First-principles data

GaN(10-10), with one NH2 on each top Ga and one H on each top N, etch step *Ga + *NH2 + HF(g) + H2O(g) → *Ga-F + H2O(g) + NH3(g) (HF turning NH2 into NH3, with H2O as the proton's relay), 0.99 nm² cell by RPBE//r2SCAN+rVV10 (remark: not checked against measurements; a better way to the gas may need less) => desorption energy of both gaseous products -0.71 eV
amorphous InGaZnO₄ with a surface OH concentration of 6.9 × 10¹⁴ cm⁻², etch step *Zn + *OH + HF(g) + NH3(g) → *Zn-F + H2O(g) + NH3(g) (HF turning OH into H2O, with NH3 as the proton's relay, with its F going to Zn), 1.16 nm² cell by r2SCAN+rVV10 (remark: not checked against measurements; a better way to the gas may need less; one patch of a glass that a learned potential made; the product is barely a minimum; the surface is metastable, as it has a lower form) => desorption energy of both gaseous products 2.05 eV
α-cristobalite SiO2(101) with 2.4 OSiMe3 and 2.4 OH per nm², etch step (*O)Si(CH3)3 + HF(g) + MeOH(g) → (*O)SiF(CH3)2 + CH3OH(g) + CH4(g) (HF replacing CH3, with MeOH as the proton's relay), 1.63 nm² cell by rev-vdW-DF2//r2SCAN+rVV10 (remark: not checked against measurements; a better way to the gas may need less) => desorption energy of both gaseous products 0.87 eV
AlN(101̄0) passivated with a single NH₂ on every outermost Al and a single H on every outermost N, etch step *Al + *NH2 + HF(g) + NH3(g) → *Al-F + NH3(g) + NH3(g) (HF turning NH2 into NH3, with NH3 as the proton's relay), 0.93 nm² cell by HSE06-D3(BJ)//r2SCAN+rVV10 (remark: not checked against measurements; includes a rearrangement after desorption) => desorption energy of both gaseous products 0.01 eV